Computed values

Q: What does r²SCAN+D3(BJ) give for Ru4SiGe (space group Pmc21) (1 + 1 superlattice)?
A: The mean density of states in a window of roughly ±0.4 eV centred on EF is 0.776 states/eV per atom.